First-principles data

cubic Fe8Rh7Ag in Pm-3m
functional: r2SCAN meta-GGA
magnetic moment per atom: 2.10 μ_B/atom

hexagonal MoMnIr6 in P-6m2
functional: r2SCAN+rVV10
mean atomic volume: 14.1 Å³ per atom